We ran DFT (r2SCAN) on a (10-10)-oriented surface of tin carbide (P6_3mc) (12.3 Å thick hydrogen-passivated film) and found that its ionization energy is 4.61 eV.
We ran RPBE on a sheet of BiSnSbTe4 (R3m) (1-layer-thick film) (remark: doubtful) and found that its ionization energy is 4.77 eV.
When a (100) film of Al3N2As (about 10 Å thick (on the ordered crystal's own axes), with Sb for the outermost As) is calculated with DFT (PBE), the ionization energy is 5.13 eV.
We ran DFT (PBE) on a (11-20)-oriented surface of GaBNP (R3m) (6.4 Å thin film) and found that its ionization energy is 5.28 eV.
When a (110)-oriented surface of Au2RbK (Fm-3m) (5.8 Å thin film) is calculated with PBE+D3, the ionization energy is 2.36 eV.
In experiments on GaP (F-43m), the ionisation energy is 5.86 eV. When the (0001) surface of GaP (R-3m) (6.3 Å film) is calculated with r2SCAN+D3(BJ), the ionization energy is 4.72 eV.
When a (010)-oriented surface of AlBN2 (Cm) (4.0 Å thin film) is calculated with DFT (PBE), the ionization energy is 4.74 eV.
When a neutral missing S atom in a sheet of WSSe (36-atom supercell) is calculated with DFT (PBE) (remark: doubtful), the ionization energy is 5.01 eV.